Calculated properties

Calculations on PtGaI<sub>7</sub> [P-1] with r2SCAN+D4 yield a density of 5.48 g/cm³. With r2SCAN meta-GGA, we obtain for CaMn<sub>2</sub>Sb<sub>2</sub> [P4mm] a density of 4.58 g/cm³ and a cohesive energy of 3.28 eV/atom. Calculations on Mn<sub>7</sub>CrO<sub>12</sub> [C2/c] with r2SCAN+U yield a density of 4.96 g/cm³ and an energy above competing phases of 2 meV/atom. With r2SCAN+rVV10, we obtain for LiNiSe<sub>2</sub> [P-3m1] a density of 5.48 g/cm³, an energy above competing phases of 67 meV/atom, a cohesive energy of 3.68 eV/atom and a states at Fermi level of 0.38 per eV per atom. With r2SCAN meta-GGA, we obtain for Mn<sub>3</sub>Fe<sub>2</sub>Se<sub>6</sub> [P-3m1] a density of 5.13 g/cm³ and a cohesive energy of 3.76 eV/atom. With r2SCAN+rVV10, we obtain for SrSb3 [C2/m] a density of 5.85 g/cm³, an energy above competing phases of 3 meV/atom, a cohesive energy of 3.19 eV/atom and a states at Fermi level of 0.16 per eV per atom. Calculations on Cs<sub>2</sub>HgNiCl<sub>6</sub> [I4/mmm] with r2SCAN meta-GGA yield a density of 4.54 g/cm³, an energy above competing phases of 47 meV/atom and a cohesive energy of 2.91 eV/atom. With r2SCAN+rVV10, we obtain for LaZrF7 [P21] a density of 3.94 g/cm³, an energy above competing phases of 67 meV/atom and a cohesive energy of 6.05 eV/atom.